SrZn(SeO<sub>4</sub>)<sub>2</sub> (space group R-3, rhombohedral) | r2SCAN+SOC | magnitude of the valence-band spin splitting: 0.00 meV | k-linear spin-splitting coefficient of the valence band: 0.00 eV Å | conduction band spin-splitting energy: 0.00 meV | conduction-band spin-splitting coefficient α: 0.00 eV Å
C<sub>11</sub>H<sub>8</sub>Br<sub>2</sub> (space group P2<sub>1</sub>, monoclinic) | r2SCAN+SOC | magnitude of the valence-band spin splitting: 19 meV | conduction band spin-splitting energy: 0.00 meV
dialuminum triselenide (space group Pnma, orthorhombic) | r2SCAN+SOC | magnitude of the valence-band spin splitting: 0.00 meV | k-linear spin-splitting coefficient of the valence band: 0.00 eV Å | conduction band spin-splitting energy: 0.00 meV | conduction-band spin-splitting coefficient α: 0.00 eV Å
C<sub>12</sub>H<sub>10</sub>N<sub>2</sub>O<sub>4</sub>S (space group P-1, triclinic) | r2SCAN+SOC | magnitude of the valence-band spin splitting: 0.00 meV | k-linear spin-splitting coefficient of the valence band: 0.00 eV Å | conduction band spin-splitting energy: 0.00 meV | conduction-band spin-splitting coefficient α: 0.00 eV Å
C26H32Cd2N6O12 (space group P-1) | r2SCAN+SOC | magnitude of the valence-band spin splitting: 0.00 meV | k-linear spin-splitting coefficient of the valence band: 0.00 eV Å | conduction band spin-splitting energy: 0.00 meV | conduction-band spin-splitting coefficient α: 0.00 eV Å
CaBiO<sub>3</sub> (space group P2<sub>1</sub>/c, monoclinic) | r2SCAN+SOC | magnitude of the valence-band spin splitting: 0.00 meV | k-linear spin-splitting coefficient of the valence band: 0.00 eV Å | conduction band spin-splitting energy: 0.00 meV | conduction-band spin-splitting coefficient α: 0.00 eV Å
Tl<sub>3</sub>InO<sub>3</sub> (space group P2<sub>1</sub>/m, monoclinic) | r2SCAN+SOC | magnitude of the valence-band spin splitting: 0.00 meV | k-linear spin-splitting coefficient of the valence band: 0.00 eV Å | conduction band spin-splitting energy: 0.00 meV | conduction-band spin-splitting coefficient α: 0.00 eV Å
La5CuTi2O7S5 (space group Pnma) | r2SCAN+SOC | magnitude of the valence-band spin splitting: 0.00 meV | k-linear spin-splitting coefficient of the valence band: 0.00 eV Å | conduction band spin-splitting energy: 0.00 meV | conduction-band spin-splitting coefficient α: 0.00 eV Å
IrSeCl (space group P3m1) | r2SCAN+SOC | magnitude of the valence-band spin splitting: 340 meV | conduction band spin-splitting energy: 330 meV
KGeBrF<sub>2</sub> (space group P2<sub>1</sub>/m, monoclinic) | r2SCAN+SOC | magnitude of the valence-band spin splitting: 0.00 meV | k-linear spin-splitting coefficient of the valence band: 0.00 eV Å | conduction band spin-splitting energy: 0.00 meV | conduction-band spin-splitting coefficient α: 0.00 eV Å
C12H16Cl4N2O6Pd (space group P-1) | r2SCAN+SOC | magnitude of the valence-band spin splitting: 0.00 meV | k-linear spin-splitting coefficient of the valence band: 0.00 eV Å | conduction band spin-splitting energy: 0.00 meV | conduction-band spin-splitting coefficient α: 0.00 eV Å
Cs<sub>2</sub>TlMg<sub>2</sub>Br<sub>7</sub> (space group I4/mmm, tetragonal) | r2SCAN+SOC | magnitude of the valence-band spin splitting: 0.00 meV | k-linear spin-splitting coefficient of the valence band: 0.00 eV Å | conduction band spin-splitting energy: 0.00 meV | conduction-band spin-splitting coefficient α: 0.00 eV Å
Rb<sub>2</sub>BeO<sub>2</sub> (space group P2<sub>1</sub>/c, monoclinic) | r2SCAN+SOC | magnitude of the valence-band spin splitting: 0.00 meV | k-linear spin-splitting coefficient of the valence band: 0.00 eV Å | conduction band spin-splitting energy: 0.00 meV | conduction-band spin-splitting coefficient α: 0.00 eV Å
RbTl3I4 (space group Cmmm) | r2SCAN+SOC | magnitude of the valence-band spin splitting: 0.00 meV | k-linear spin-splitting coefficient of the valence band: 0.00 eV Å | conduction band spin-splitting energy: 0.00 meV | conduction-band spin-splitting coefficient α: 0.00 eV Å
KLiCd3O4 (space group Cm) | r2SCAN+SOC | magnitude of the valence-band spin splitting: 0.00 meV | k-linear spin-splitting coefficient of the valence band: 0.11 eV Å | conduction band spin-splitting energy: 0.00 meV
InTaO4 (space group Pnc2) | r2SCAN+SOC | magnitude of the valence-band spin splitting: 1 meV | conduction band spin-splitting energy: 63 meV | conduction-band spin-splitting coefficient α: 0.30 eV Å